First-principles data

* zinc-blende GaAs (F-43m), S on As's site next to a vacancy of Ga, charge 0, spin 1, about Cs symmetry, nucleus: As with 3 Ga at 2.44 to 2.46 Å, with the most spin, mean of 2 alike: r2SCAN on HSE06 geometries (remark: the ground state is unsure) ⁷⁵As nuclear quadrupole coupling constant 54.7 MHz, Voronoi spin population of the atom 0.394 electrons